PBEsol predicts that Mg<sub>2</sub>Sc<sub>6</sub>N (space group Fm-3m) has a bulk modulus of 65 GPa. SOGGA predicts that BeZn<sub>2</sub>STe<sub>2</sub> (space group P6<sub>3</sub>mc) has a bulk modulus of 62 GPa. PET-OMAD-S (machine-learned potential) gives Y<sub>2</sub>C<sub>3</sub>N<sub>6</sub> (space group C2/m) a bulk modulus of 105 GPa. MACE-MPA-0 (machine-learned potential) gives KYSiSe<sub>2</sub>S<sub>2</sub> (space group P2<sub>1</sub>) a bulk modulus of 23 GPa. PET-OMAD-S+D3(BJ) (machine-learned potential) predicts that NbVO<sub>5</sub> (space group P2<sub>1</sub>/m) has a bulk modulus of 59 GPa. PET-OMat-S (machine-learned potential) gives HfZr5P2As2 (space group Cm) a bulk modulus of 121 GPa. PBEsol gives Ti<sub>2</sub>Ta<sub>4</sub>Nb (space group P-1) a bulk modulus of 172 GPa. PBEsol predicts that CsAcTe2 (space group R-3m) has a bulk modulus of 25 GPa.